Cr2FePbF8 (space group P-1) / r²SCAN+U shifted to the HSE06 gap / refractive index at 589 nm for light polarized at 45° to a 1.67 / refractive index (589 nm, 43° from c) 1.69 / refractive index (589 nm, 47° from c) 1.72
Er3B5O12 (space group Pmna) / r²SCAN shifted to the HSE06 gap / refractive index for 589 nm light polarised parallel to the a-axis 1.82 / n (E ∥ b, λ = 589 nm) 1.82 / index of refraction for c-polarized light (589 nm) 1.78